According to GGA-PBEsol, Cu [Fm-3m] (remark: not checked against measurements) has an electron-phonon mass enhancement parameter λ of 0.119, a transport electron-phonon coupling constant λ_tr of 0.123 and a logarithmic average phonon frequency ω_log of 19.0 meV. Measurements on it find an electron–phonon coupling constant of 0.13 (tunnelling).
According to r²SCAN, wurtzite GaN with Ca on 25% of the cation sites and Ge on 25% of the cation sites (stress-free, one quasi-random Ga24Ca12Ge12N48 cell, single domain) (remark: the same calculation in r2SCAN+rVV10 missed its lab check) has a piezoelectric strain constant d33 of 7.1 pm/V, a piezoelectric strain constant d31 of -3.2 pm/V, a piezoelectric strain constant d15 of -2.8 pm/V and a clamped-film piezoelectric coefficient d33,f along c of 4.39 pm/V.